## a free-standing (111) film of 5 cation layers cut from polar orthorhombic (Pca21) Hf0.5Zr0.5O2, polar axis c, Hf and Zr in alternate planes, with 2 × (F⁻ added on the positive face and O replaced by F on the negative face) per 45 Å² cell
r2SCAN+rVV10 results
remark: not checked against measurements
absolute in-plane polar displacement of the cations with respect to the anions at mid-film: 0.470 Å